At the r2SCAN meta-GGA level, AgGe4P3 [Amm2] shows a magnetic moment of 0.00 μB per atom.
According to DFT (PBE), the cesium cobalt manganese selenide Cs2CoMn2Se4 [No. 21] has a volume of 28.7 Å³ per atom.
According to r2SCAN+rVV10 with independent particles and HSE06's gap, Ba7O2H7Cl3 [No. 160] (gap: HSE06, wavelength: 589, thickness: 500) has an electronic permittivity by independent particles of 3.56.
According to r2SCAN+rVV10, the magnesium manganese selenide MgMn4Se5 [No. 82] has a calculated band gap of 2.35 eV.
At the r2SCAN+U level, the chromium vanadium fluoride CrVF6 [No. 148] shows a magnetic moment of 0.62 μB per atom.
According to r2SCAN meta-GGA, NaBe13 intermetallic [No. 226] has a density of 1.75 g/cm³, an energy above competing phases of 37 meV/atom, a cohesive energy of 3.57 eV/atom and a states at Fermi level of 0.09 per eV per atom.
At the r2SCAN meta-GGA level, MnAlSi [P4/nmm] shows a calculated band gap of 0.90 eV.
At the r2SCAN meta-GGA level, Cs3(OH)3·2H2O [No. 38] shows a magnetic moment of 0.00 μB per atom.
According to r2SCAN+rVV10, Cs3Bi2Br9 (cesium bismuth bromide) [No. 155] has a magnetic moment of 0.00 μB per atom.
According to r2SCAN+U, MnCm2O4 [I4/mmm] has a largest atomic moment of 6.39 μB, a magnetisation of 0.00 T and a lead of parallel spins over the best other order of -38 meV per magnetic atom.
According to r2SCAN+rVV10, the cesium aluminum titanium oxide CsAlTi2O6 [No. 15] has a calculated least direct gap of 3.50 eV.
According to r2SCAN meta-GGA, ScTc intermetallic [No. 221] (remark: the magnetic order is undecided) has a magnetic moment of 0.50 μB per atom.
At the r2SCAN meta-GGA level, the scandium mercury carbide Sc3Hg4C [No. 11] shows a magnetic moment of 0.04 μB per atom.
According to HSE06+D3, the sodium titanium selenide Na2TiSe3 [No. 12] has a calculated least direct gap of 1.72 eV, a density of 4.39 g/cm³ and an energy above competing phases of -40 meV/atom.
At the r2SCAN+U level, the cobalt rhodium fluoride CoRhF6 [No. 2] shows a volume of 12.2 Å³ per atom.
At the r2SCAN meta-GGA level, Lu2YHfN4 [P4/mmm] shows a magnetic moment of 0.00 μB per atom.